When C2Hf2N3Ti3 (space group Imm2) (ε_biax = +2% in the (001) plane, all other strains zero) is calculated with PBEsol, the DOS near EF (about ±0.2 eV) is 0.351 states/eV per atom.

We ran PBE on AuInSTe (space group R3m) (at 3 gigapascals) (remark: doubtful: the average over energy may be far from the value at the Fermi level itself, and can even change the other way) and found that its DOS near EF (about ±0.2 eV) is 0.080 states/eV per atom.

When ordered ZrW0.5Mo1.5N3 (space group P3m1) (+2% (11-20) biaxial strain) is calculated with r2SCAN, the cell volume per atom is 11.0 A^3/atom.

We ran PBE+D3(BJ) on SbAs7 (space group Pm) (+0.5% biaxial strain in the (100) plane) and found that its cell volume per atom is 22.1 A^3/atom.

When a sheet of ZnHgBr4 is calculated with PBEsol, the lattice constant a is 3.856 Å, the unit-cell parameter b is 6.774 Å, the mean NN distance is 2.646 Å, the geometric thickness (center to center of the outermost atoms) is 3.103 Å, the shortest center-to-vertex distance in the Zn coordination polyhedron is 2.598 Å and the maximum distance from Zn to its first-shell neighbors is 2.642 Å.

We ran PBEsol on InN4Sc2Y (space group R-3m) (-2.4% uniaxial deformation along [0001]) and found that its lowest optical phonon frequency at Γ (imaginary shown as negative) is 102.8 cm^-1, its relative permittivity εr (electronic contribution, averaged over directions) is 10.12 and its polarization-averaged long-wavelength refractive index is 3.182.

We ran PBE on ordered Cd0.5Hg0.5Te (space group R3m) and found that its cell volume per atom is 36.5 A^3/atom.

We ran HSE06@PBE on Ga3PAs2 (space group P63mc) (+0.8% biaxial strain in the (10-10) plane) and found that its computed direct band gap is 1.479 eV.